First-principles data

r2SCAN+rVV10 with HSE06 band edges run on Pt3Sn(111) on Li2O(111) (antifluorite structure) finished: Schottky barrier to the conduction band = 5.12 eV
r2SCAN with HSE06 band edges run on YSi on GaP(110) (remark: this method failed a lab check: a barrier's change between two contacts on one III–V crystal; this method failed a lab check: a barrier's change between two nitrides or other such compounds on Si or Ge) finished: Schottky barrier to the conduction band = 1.20 eV, Schottky barrier to the valence band = 1.03 eV
r2SCAN with HSE06 band edges run on AlN (000-1) covered by Ba (remark: this method failed its lab check) finished: Schottky barrier to the conduction band = 3.45 eV, Schottky barrier to the valence band = 2.15 eV
r2SCAN+rVV10 with HSE06 band edges run on P63/mmc Ti(0001) on 6H SiC(10-10) (remark: this method failed a lab check: a barrier's change between two metals on one substrate) finished: Schottky barrier to the conduction band = 0.98 eV, Schottky barrier to the valence band = 1.94 eV
r2SCAN with HSE06 band edges run on Si (110) covered by CoSi finished: Schottky barrier to the conduction band = 0.59 eV, Schottky barrier to the valence band = 0.52 eV; vs lab value: CoSi on Si: Schottky barrier for electrons 0.68 eV, Schottky barrier for holes 0.38 eV (p-type)
r2SCAN+rVV10 with HSE06 band edges run on P6/mmm Li3N (10-10) with a P63/m Ti3Se4 (10-10) overlayer (remark: this method failed a lab check: a barrier's change between two metals on one substrate) finished: Schottky barrier to the conduction band = -0.10 eV, Schottky barrier to the valence band = 2.11 eV
r2SCAN with HSE06 band edges run on Ga2AsP (001) covered by TiAl2 (remark: this method failed its lab check) finished: Schottky barrier to the conduction band = 0.76 eV, Schottky barrier to the valence band = 1.04 eV
r2SCAN+rVV10 with HSE06 band edges run on P4/mbm Mo3B2(100) on Fdd2 Ba3P4(110) (remark: this method failed a lab check: a barrier's change between two metals on one substrate) finished: Schottky barrier to the conduction band = 0.87 eV, Schottky barrier to the valence band = 0.20 eV